Relaxed structures from a DFT study of Ir(CH2CHCH2)(CH2CHCH) adsorbed on Ir(100)

They can include metastable forms and reference structures, such as a clean host or a free molecule. Learned potentials proposed many of the starting structures, and made any amorphous part.

A slab (C6H9Ir81), relaxed in rev-vdW-DF2 with the first 48 atoms held:
96
Lattice="10.9144 0 0 0 10.9144 0 0 0 25" pbc="T T F"
Ir 0 0 6
Ir 2.729 0 6
Ir 5.457 0 6
Ir 8.186 0 6
Ir 0 2.729 6
Ir 2.729 2.729 6
Ir 5.457 2.729 6
Ir 8.186 2.729 6
Ir 0 5.457 6
Ir 2.729 5.457 6
Ir 5.457 5.457 6
Ir 8.186 5.457 6
Ir 0 8.186 6
Ir 2.729 8.186 6
Ir 5.457 8.186 6
Ir 8.186 8.186 6
Ir 1.364 1.364 7.929
Ir 4.093 1.364 7.929
Ir 6.822 1.364 7.929
Ir 9.55 1.364 7.929
Ir 1.364 4.093 7.929
Ir 4.093 4.093 7.929
Ir 6.822 4.093 7.929
Ir 9.55 4.093 7.929
Ir 1.364 6.822 7.929
Ir 4.093 6.822 7.929
Ir 6.822 6.822 7.929
Ir 9.55 6.822 7.929
Ir 1.364 9.55 7.929
Ir 4.093 9.55 7.929
Ir 6.822 9.55 7.929
Ir 9.55 9.55 7.929
Ir 0 0 9.859
Ir 2.729 0 9.859
Ir 5.457 0 9.859
Ir 8.186 0 9.859
Ir 0 2.729 9.859
Ir 2.729 2.729 9.859
Ir 5.457 2.729 9.859
Ir 8.186 2.729 9.859
Ir 0 5.457 9.859
Ir 2.729 5.457 9.859
Ir 5.457 5.457 9.859
Ir 8.186 5.457 9.859
Ir 0 8.186 9.859
Ir 2.729 8.186 9.859
Ir 5.457 8.186 9.859
Ir 8.186 8.186 9.859
Ir 1.367 1.371 11.811
Ir 4.091 1.37 11.827
Ir 6.814 1.364 11.816
Ir 9.552 1.368 11.811
Ir 1.369 4.094 11.816
Ir 4.094 4.088 11.826
Ir 6.822 4.087 11.823
Ir 9.556 4.1 11.813
Ir 1.365 6.818 11.814
Ir 4.098 6.819 11.835
Ir 6.815 6.824 11.835
Ir 9.548 6.826 11.828
Ir 1.358 9.544 11.808
Ir 4.087 9.54 11.815
Ir 6.826 9.553 11.814
Ir 9.539 9.552 11.838
Ir 0.015 0.005 13.634
Ir 0.004 2.73 13.636
Ir 2.723 2.73 13.643
Ir 5.46 5.434 13.649
Ir 0.002 5.457 13.641
Ir 2.727 5.458 13.645
Ir 8.192 5.451 13.635
Ir 0.012 8.183 13.645
Ir 2.708 8.181 13.644
Ir 2.703 10.909 13.628
Ir 8.246 0.025 13.664
Ir 5.461 2.728 13.699
Ir 8.197 2.73 13.658
Ir 5.467 8.203 13.693
Ir 8.174 8.196 13.692
Ir 5.41 10.899 13.681
Ir 6.842 1.191 15.547
C 5.722 10.337 15.641
C 7.546 8.474 15.72
C 6.121 8.909 15.706
H 8.25 9.205 16.137
H 7.67 7.489 16.191
H 8.002 3.775 16.262
H 5.456 8.302 16.34
H 4.827 10.548 16.253
C 7.497 2.929 16.732
H 9.295 1.671 16.829
C 8.239 1.772 17.092
H 6.574 3.18 17.268
C 7.464 0.666 17.551
H 7.945 10.614 17.704
H 6.593 0.851 18.191

A slab (C6H9Ir81), relaxed in rev-vdW-DF2 with the first 48 atoms held:
96
Lattice="10.9144 0 0 0 10.9144 0 0 0 25" pbc="T T F"
Ir 0 0 6
Ir 2.729 0 6
Ir 5.457 0 6
Ir 8.186 0 6
Ir 0 2.729 6
Ir 2.729 2.729 6
Ir 5.457 2.729 6
Ir 8.186 2.729 6
Ir 0 5.457 6
Ir 2.729 5.457 6
Ir 5.457 5.457 6
Ir 8.186 5.457 6
Ir 0 8.186 6
Ir 2.729 8.186 6
Ir 5.457 8.186 6
Ir 8.186 8.186 6
Ir 1.364 1.364 7.929
Ir 4.093 1.364 7.929
Ir 6.822 1.364 7.929
Ir 9.55 1.364 7.929
Ir 1.364 4.093 7.929
Ir 4.093 4.093 7.929
Ir 6.822 4.093 7.929
Ir 9.55 4.093 7.929
Ir 1.364 6.822 7.929
Ir 4.093 6.822 7.929
Ir 6.822 6.822 7.929
Ir 9.55 6.822 7.929
Ir 1.364 9.55 7.929
Ir 4.093 9.55 7.929
Ir 6.822 9.55 7.929
Ir 9.55 9.55 7.929
Ir 0 0 9.859
Ir 2.729 0 9.859
Ir 5.457 0 9.859
Ir 8.186 0 9.859
Ir 0 2.729 9.859
Ir 2.729 2.729 9.859
Ir 5.457 2.729 9.859
Ir 8.186 2.729 9.859
Ir 0 5.457 9.859
Ir 2.729 5.457 9.859
Ir 5.457 5.457 9.859
Ir 8.186 5.457 9.859
Ir 0 8.186 9.859
Ir 2.729 8.186 9.859
Ir 5.457 8.186 9.859
Ir 8.186 8.186 9.859
Ir 1.365 1.372 11.818
Ir 4.099 1.371 11.803
Ir 6.836 1.355 11.826
Ir 9.547 1.371 11.831
Ir 1.344 4.079 11.846
Ir 4.091 4.096 11.811
Ir 6.836 4.08 11.823
Ir 9.554 4.094 11.832
Ir 1.363 6.822 11.822
Ir 4.088 6.816 11.816
Ir 6.811 6.816 11.805
Ir 9.547 6.829 11.819
Ir 1.368 9.545 11.822
Ir 4.095 9.542 11.806
Ir 6.822 9.546 11.809
Ir 9.556 9.551 11.818
Ir 2.768 -0.001 13.623
Ir 2.757 2.73 13.639
Ir 5.446 2.731 13.637
Ir 2.732 5.456 13.645
Ir 5.457 5.456 13.64
Ir 8.175 5.471 13.63
Ir 10.911 5.488 13.643
Ir 2.736 8.181 13.639
Ir 5.453 8.181 13.632
Ir 5.447 10.909 13.632
Ir 8.124 2.744 13.687
Ir 8.18 8.183 13.659
Ir 10.91 8.182 13.692
Ir 0.067 10.906 13.672
Ir 8.125 10.893 13.668
Ir 0.049 2.744 13.78
H 8.691 2.108 15.622
C 9.677 2.653 15.586
Ir 9.494 9.761 15.555
C 0.006 0.357 15.68
C 10.837 1.819 15.808
H 9.656 3.619 16.093
H 0.857 10.849 16.242
H 8.055 7.326 16.302
H 0.724 2.279 16.399
H 6.964 9.564 16.724
C 8.628 8.137 16.758
C 7.992 9.375 17.043
H 9.504 7.817 17.335
C 8.846 10.429 17.495
H 8.444 0.527 17.571
H 9.655 10.203 18.199

A slab (C6H9Ir81), relaxed in rev-vdW-DF2 with the first 48 atoms held:
96
Lattice="10.9144 0 0 0 10.9144 0 0 0 25" pbc="T T F"
Ir 0 0 6
Ir 2.729 0 6
Ir 5.457 0 6
Ir 8.186 0 6
Ir 0 2.729 6
Ir 2.729 2.729 6
Ir 5.457 2.729 6
Ir 8.186 2.729 6
Ir 0 5.457 6
Ir 2.729 5.457 6
Ir 5.457 5.457 6
Ir 8.186 5.457 6
Ir 0 8.186 6
Ir 2.729 8.186 6
Ir 5.457 8.186 6
Ir 8.186 8.186 6
Ir 1.364 1.364 7.929
Ir 4.093 1.364 7.929
Ir 6.822 1.364 7.929
Ir 9.55 1.364 7.929
Ir 1.364 4.093 7.929
Ir 4.093 4.093 7.929
Ir 6.822 4.093 7.929
Ir 9.55 4.093 7.929
Ir 1.364 6.822 7.929
Ir 4.093 6.822 7.929
Ir 6.822 6.822 7.929
Ir 9.55 6.822 7.929
Ir 1.364 9.55 7.929
Ir 4.093 9.55 7.929
Ir 6.822 9.55 7.929
Ir 9.55 9.55 7.929
Ir 0 0 9.859
Ir 2.729 0 9.859
Ir 5.457 0 9.859
Ir 8.186 0 9.859
Ir 0 2.729 9.859
Ir 2.729 2.729 9.859
Ir 5.457 2.729 9.859
Ir 8.186 2.729 9.859
Ir 0 5.457 9.859
Ir 2.729 5.457 9.859
Ir 5.457 5.457 9.859
Ir 8.186 5.457 9.859
Ir 0 8.186 9.859
Ir 2.729 8.186 9.859
Ir 5.457 8.186 9.859
Ir 8.186 8.186 9.859
Ir 1.37 1.367 11.836
Ir 4.086 1.365 11.838
Ir 6.821 1.361 11.815
Ir 9.553 1.366 11.829
Ir 1.361 4.099 11.819
Ir 4.097 4.083 11.818
Ir 6.825 4.087 11.808
Ir 9.557 4.09 11.83
Ir 1.37 6.821 11.817
Ir 4.093 6.83 11.829
Ir 6.819 6.827 11.812
Ir 9.549 6.824 11.814
Ir 1.363 9.545 11.823
Ir 4.098 9.551 11.818
Ir 6.818 9.551 11.814
Ir 9.545 9.555 11.813
Ir 5.458 0 13.644
Ir 5.476 2.724 13.645
Ir 8.174 2.727 13.643
Ir 5.482 5.454 13.629
Ir 8.176 5.46 13.632
Ir 5.463 8.189 13.642
Ir 8.18 8.188 13.637
Ir 2.728 10.888 13.647
Ir 8.183 10.913 13.64
Ir 10.909 10.904 13.64
Ir 0.005 2.738 13.689
Ir 2.711 2.743 13.699
Ir 2.782 5.434 13.697
Ir 10.858 5.485 13.659
Ir 2.721 8.193 13.692
Ir 10.891 8.191 13.663
Ir 1.443 6.684 15.508
C 0.594 3.006 15.722
C 2.022 3.427 15.718
C 2.434 4.847 15.67
H 10.812 3.744 16.138
H 0.457 2.021 16.19
H 3.335 5.037 16.281
H 2.676 2.806 16.351
H 0.488 9 16.569
H 9.909 6.945 16.664
C 1.3 8.342 16.894
C 10.782 6.404 17.038
H 2.244 8.847 17.109
H 10.59 5.389 17.391
C 0.989 7.108 17.553
H 1.671 6.648 18.273

A slab (C6H9Ir81), relaxed in rev-vdW-DF2 with the first 48 atoms held:
96
Lattice="10.9144 0 0 0 10.9144 0 0 0 25" pbc="T T F"
Ir 0 0 6
Ir 2.729 0 6
Ir 5.457 0 6
Ir 8.186 0 6
Ir 0 2.729 6
Ir 2.729 2.729 6
Ir 5.457 2.729 6
Ir 8.186 2.729 6
Ir 0 5.457 6
Ir 2.729 5.457 6
Ir 5.457 5.457 6
Ir 8.186 5.457 6
Ir 0 8.186 6
Ir 2.729 8.186 6
Ir 5.457 8.186 6
Ir 8.186 8.186 6
Ir 1.364 1.364 7.929
Ir 4.093 1.364 7.929
Ir 6.822 1.364 7.929
Ir 9.55 1.364 7.929
Ir 1.364 4.093 7.929
Ir 4.093 4.093 7.929
Ir 6.822 4.093 7.929
Ir 9.55 4.093 7.929
Ir 1.364 6.822 7.929
Ir 4.093 6.822 7.929
Ir 6.822 6.822 7.929
Ir 9.55 6.822 7.929
Ir 1.364 9.55 7.929
Ir 4.093 9.55 7.929
Ir 6.822 9.55 7.929
Ir 9.55 9.55 7.929
Ir 0 0 9.859
Ir 2.729 0 9.859
Ir 5.457 0 9.859
Ir 8.186 0 9.859
Ir 0 2.729 9.859
Ir 2.729 2.729 9.859
Ir 5.457 2.729 9.859
Ir 8.186 2.729 9.859
Ir 0 5.457 9.859
Ir 2.729 5.457 9.859
Ir 5.457 5.457 9.859
Ir 8.186 5.457 9.859
Ir 0 8.186 9.859
Ir 2.729 8.186 9.859
Ir 5.457 8.186 9.859
Ir 8.186 8.186 9.859
Ir 1.37 1.369 11.816
Ir 4.09 1.367 11.811
Ir 6.815 1.359 11.803
Ir 9.558 1.362 11.806
Ir 1.364 4.094 11.822
Ir 4.106 4.113 11.846
Ir 6.813 4.093 11.819
Ir 9.556 4.089 11.823
Ir 1.357 6.825 11.818
Ir 4.092 6.818 11.832
Ir 6.815 6.825 11.831
Ir 9.549 6.815 11.818
Ir 4.106 9.536 11.823
Ir 6.831 9.536 11.826
Ir 1.37 9.561 11.805
Ir 9.554 9.55 11.809
Ir 0.004 0.004 13.633
Ir 2.73 0.001 13.64
Ir 5.455 0.012 13.637
Ir 8.191 0.011 13.633
Ir 0.005 2.721 13.639
Ir 2.73 2.726 13.645
Ir 5.456 2.7 13.639
Ir 8.187 2.689 13.623
Ir 2.698 5.461 13.644
Ir 2.714 8.196 13.63
Ir 8.194 5.39 13.673
Ir 0.004 5.462 13.692
Ir 0.003 8.192 13.658
Ir 5.441 8.248 13.688
Ir 8.207 8.247 13.667
Ir 5.442 5.409 13.78
C 5.533 6.697 15.584
Ir 9.339 6.878 15.555
H 6.081 7.683 15.618
C 7.829 5.454 15.681
C 6.367 5.537 15.809
H 4.569 6.721 16.092
H 8.251 4.602 16.243
H 0.869 8.301 16.301
H 5.907 4.737 16.4
H 9.554 9.413 16.712
C 0.052 7.737 16.758
C 9.733 8.385 17.037
H 0.364 6.86 17.338
C 8.67 7.542 17.489
H 7.661 7.955 17.558
H 8.885 6.736 18.199

A slab (C6H9Ir81), relaxed in rev-vdW-DF2 with the first 48 atoms held:
96
Lattice="10.9144 0 0 0 10.9144 0 0 0 25" pbc="T T F"
Ir 0 0 6
Ir 2.729 0 6
Ir 5.457 0 6
Ir 8.186 0 6
Ir 0 2.729 6
Ir 2.729 2.729 6
Ir 5.457 2.729 6
Ir 8.186 2.729 6
Ir 0 5.457 6
Ir 2.729 5.457 6
Ir 5.457 5.457 6
Ir 8.186 5.457 6
Ir 0 8.186 6
Ir 2.729 8.186 6
Ir 5.457 8.186 6
Ir 8.186 8.186 6
Ir 1.364 1.364 7.929
Ir 4.093 1.364 7.929
Ir 6.822 1.364 7.929
Ir 9.55 1.364 7.929
Ir 1.364 4.093 7.929
Ir 4.093 4.093 7.929
Ir 6.822 4.093 7.929
Ir 9.55 4.093 7.929
Ir 1.364 6.822 7.929
Ir 4.093 6.822 7.929
Ir 6.822 6.822 7.929
Ir 9.55 6.822 7.929
Ir 1.364 9.55 7.929
Ir 4.093 9.55 7.929
Ir 6.822 9.55 7.929
Ir 9.55 9.55 7.929
Ir 0 0 9.859
Ir 2.729 0 9.859
Ir 5.457 0 9.859
Ir 8.186 0 9.859
Ir 0 2.729 9.859
Ir 2.729 2.729 9.859
Ir 5.457 2.729 9.859
Ir 8.186 2.729 9.859
Ir 0 5.457 9.859
Ir 2.729 5.457 9.859
Ir 5.457 5.457 9.859
Ir 8.186 5.457 9.859
Ir 0 8.186 9.859
Ir 2.729 8.186 9.859
Ir 5.457 8.186 9.859
Ir 8.186 8.186 9.859
Ir 1.36 1.351 11.826
Ir 4.092 1.366 11.808
Ir 6.83 1.356 11.832
Ir 9.557 1.365 11.826
Ir 1.369 4.092 11.819
Ir 4.095 4.091 11.807
Ir 6.822 4.098 11.82
Ir 9.557 4.094 11.826
Ir 1.367 6.817 11.819
Ir 4.096 6.817 11.806
Ir 6.833 6.82 11.835
Ir 9.549 6.833 11.819
Ir 1.355 9.539 11.827
Ir 6.815 9.547 11.813
Ir 4.089 9.554 11.808
Ir 9.547 9.566 11.837
Ir 2.737 -0.001 13.637
Ir 5.432 -0.001 13.631
Ir 0.011 2.715 13.64
Ir 2.732 2.73 13.64
Ir 5.447 2.736 13.637
Ir 8.181 2.756 13.626
Ir 2.751 5.451 13.637
Ir 5.447 5.454 13.644
Ir 2.753 8.18 13.629
Ir 5.446 8.182 13.631
Ir 0.036 0.007 13.693
Ir 8.148 0.067 13.747
Ir 8.205 5.47 13.698
Ir 10.912 5.456 13.67
Ir 8.138 8.178 13.657
Ir 0.021 8.17 13.752
Ir 9.501 9.451 15.561
C 8.36 0.291 15.731
C 8.898 5.719 15.722
C 10.364 5.996 15.685
C 10.86 7.415 15.719
H 0.955 7.514 16.142
H 8.903 1.145 16.156
H 8.667 4.759 16.202
H 8.291 6.531 16.151
H 0.058 5.312 16.299
H 6.855 9.685 16.383
H 10.192 8.007 16.501
C 7.794 10.198 16.606
C 8.717 9.733 17.583
H 9.412 10.433 18.059
H 8.476 8.839 18.163
